defect complex of an oxygen vacancy and an added hydrogen atom near the a-SiO2/a-InGaZnO4 heterointerface, 0.8 Å into the amorphous InGaZnO4 from interface 1 by HISS (remark: one site in one model; a lower structure may be missing; the passivant doesn't stay bonded at the defect; includes a wider rearrangement of the stack; not checked against measurements) → binding energy (positive if bound) relative to a free H atom (Fermi level at the VBM of amorphous InGaZnO4) 6.33 eV, binding energy (positive if bound) relative to a free H atom (Fermi level at mid-gap of amorphous InGaZnO4) 4.56 eV